With r²SCAN, we obtain for Na2CuTaSe4 (P-42m) a rigidity modulus of 4 GPa and an elastic modulus (E) of 11 GPa. With HSE, we obtain for orthorhombic Y3O4Br (Cmcm) a calculated band-gap energy of 5.8 eV. With G0W0 with the Bethe-Salpeter equation (from r2SCAN), we obtain for tetragonal Ti2SnO6 (titanium tin oxide) (P42/mnm) a calculated G0W0+BSE optical gap of 3.07 eV, a lowest G₀W₀-BSE excitation energy at Q = 0 of 3.07 eV and a calculated excitonic binding energy entering the optical bandgap of 0.31 eV. Calculations on the H_{i} defect in orthorhombic TlAgS (thallium silver sulfide) (Pnma) with a hydrogen-like model (on r2SCAN's band mass) (remark: a hydrogen-like estimate) yield a donor ionization energy ΔED from the conduction band edge of 0.01 eV and a min(ET − EV, EC − ET) for the deepest defect level of 0.01 eV. With r²SCAN, we obtain for the Fe_{i} defect in hexagonal ZnMoN2 (zinc molybdenum nitride) (P63mc) an E_bind (single Fe interstitial) of -4.26 eV, a partial atomic volume of a single added Fe atom of 12.9 Å^3 and a change in total magnetization of the cell upon insertion of one Fe atom of 2.02 Bohr magnetons. With GGA-PBEsol, we obtain for the (11-20) surface of rhombohedral MnBe2Si (manganese beryllium silicide) (R3m) (remark: perhaps lowered by a distortion) a specific surface energy of 1.6 J m⁻². Calculations on Ga4SnSb2S (I-42m) with r2SCAN+rVV10 yield a D_calc of 5.26 g/cm3, an energy relative to competing phases of 69 meV per atom and an E_coh per atom of 3.24 eV per atom. Calculations on O-Ti2NbAl with r²SCAN yield a D_calc of 5.34 g/cm3, an energy relative to competing phases of -11 meV per atom, an E_coh per atom of 5.15 eV per atom and a total DOS at the Fermi energy of 0.70 per eV per atom. With r²SCAN, we obtain for cubic LiTmCu4 intermetallic (F-43m) a formation energy per atom of -0.2 eV per atom. With r²SCAN, we obtain for orthorhombic GdCoSi2 (gadolinium cobalt silicide) (Cmcm) a cell volume per atom of 16 Å³ per atom. Calculations on Sn(PO4)(OH) (P-1) with HSE yield a magnetization M of 0.0 μB per atom. Calculations on tetragonal Sr23Ca9O32 (strontium calcium oxide) (P4/mmm) with r2SCAN0 yield a formation energy per atom of -3.0 eV per atom. With the study of a defect (r2SCAN, against HSE06's band edges), we obtain for the Na_{Pb} defect in monoclinic Pb4TiO6 (lead titanium oxide) (Cc) a ΔEf of the defect at midgap under optimal growth conditions for its formation of -0.19 eV. With r²SCAN, we obtain for the (001) surface of orthorhombic Sr2Pt2Cd intermetallic (Immm) a work function of 2.3 eV. With r2SCAN+rVV10, we obtain for tetragonal ordered CaTe0.5S0.5 (I-42d) a cell volume per atom of 31 Å³ per atom. Calculations on hexagonal Sr2ZnSn3 intermetallic (P63/mmc) with r²SCAN yield a D_calc of 5.42 g/cm3, an energy relative to competing phases of -4 meV per atom, an E_coh per atom of 3.09 eV per atom and a total DOS at the Fermi energy of 0.07 per eV per atom. Calculations on hexagonal ScHf intermetallic (P-6m2) with r²SCAN yield a B0 of 82 GPa. With a learned potential, on slabs that it relaxed and DFT didn't, we obtain for orthorhombic Sr2BeO3 (strontium beryllium oxide) (Cmce) a mean surface energy γ of the equilibrium morphology (slabs relaxed by ML force field, not by DFT) of 0.93 J m⁻², a relative area of the predominant {hkl} family on the equilibrium crystal shape (ECS), from MLIP-optimized slabs without DFT reoptimization of 37 %, a flatness of the equilibrium crystal shape from slabs relaxed with a machine-learning potential rather than DFT of 1.271, an elongation of the equilibrium crystal shape from slabs relaxed with a machine-learned potential rather than DFT of 1.01 and a sphericity of the equilibrium crystal shape from slabs relaxed with a machine-learning potential rather than DFT of 0.89. With a search for surface states (r2SCAN), we obtain for Ba3ZnO4 (Pnma) (remark: may differ on a face or cut of like energy) a surface band gap (semilocal DFT) of 2.02 eV. Calculations on double perovskite LiLa2MoO6 with r2SCANh (remark: the magnetic order is undecided) yield a maximum local moment m_max of 0.48 Bohr magnetons, a magnetic polarization J of 0.09 T and an energetic preference for ferromagnetism over the lowest-lying alternative ordering of 0.0 meV per magnetic atom. Calculations on trigonal CaTa2C3 (calcium tantalum carbide) (P-3m1) with r²SCAN yield a B0 of 215 GPa. With GGA-PBEsol, we obtain for tetragonal ZrTaN (zirconium tantalum nitride) (P4/nmm) a B0 of 230 GPa. With HSE, we obtain for monoclinic Au2SnSe3 (gold tin selenide) (Cc) a calculated minimum vertical gap between the valence and conduction bands of 1.57 eV and a calculated energy gap including spin-orbit interaction of 1.39 eV. Calculations on orthorhombic CaHo2ZrN4 (calcium holmium zirconium nitride) (Fmm2) with r²SCAN (remark: 4f moments left out) yield a magnetization M of 0.0 μB per atom.